Simulation summary

According to r²SCAN+D4, VAu2 in Cmcm (remark: in its own antiferromagnetic order) has a magnetic moment of 0.00 μ_B/atom.

According to r²SCAN+rVV10, hcp gadolinium in P6_3/mmc has a magnetic moment of 7.93 μ_B/atom. In the lab, it shows a saturation moment per atom of 7.63 μB (hcp).

According to rVV10, rock-salt cobalt(II) oxide in Fm-3m (remark: in its own antiferromagnetic order) has a magnetic moment of 0.00 μ_B/atom.

At the DFT-HSE06 level, CuCrO2 (cuprous chromite) in R-3m (remark: in its own antiferromagnetic order) shows a magnetic moment of 0.00 μ_B/atom.